La4HF3Cl8 (space group Imm2, no. 44), at p = 0.5 GPa | HSE06+D3 | lattice parameter a: 4.117 Å | lattice constant b: 25.59 Å | length of lattice vector c: 7.155 Å | ρ: 3.953 g/cm³ | average nearest-neighbor distance: 2.653 Å | shortest H–neighbor distance in the first coordination shell: 2.325 Å
TaW4 (space group I4/m, no. 87) | LDA (remark: doubtful: it includes the strain energy of another functional's geometry) | enthalpy of formation: -0.07 eV/atom
YTi2N3 (space group I4/mmm) | PBEsol+DMFT | computed energy gap: 0.00 eV
Ti2SiCrC4 (space group P3m1, no. 156) | LDA | computed energy gap: 0.00 eV